Within DFT (r2SCAN), B2 MnNi (Pm-3m) is found to have a largest atomic moment of 3.78 μB, a magnetisation of 2.25 T, a size of the spin polarisation at Fermi level of 40 % and a lead of parallel spins over the best other order of 139 meV per magnetic atom.
Ti2Si3As (I-4m2, No. 119) was studied in DFT (r2SCAN), where its density equals 4.72 g/cm³, its energy above competing phases equals 69 meV/atom, its cohesive energy equals 4.93 eV/atom and its states at Fermi level equals 0.25 per eV per atom.